{"formula": "amorphous InGaZnO4 of low density (5.24 g/cm³)", "case": "O atom (bonded to 2 Ga and 1 Zn at 1.82 to 2.03 Å), defect-free, quenched sample 3", "xc": "DFT-r2SCAN", "remark": "such values missed their lab check; a learned potential made the glass", "¹⁷O quadrupole coupling constant (C_Q) [MHz]": 3.98, "η (EFG)": 0.67}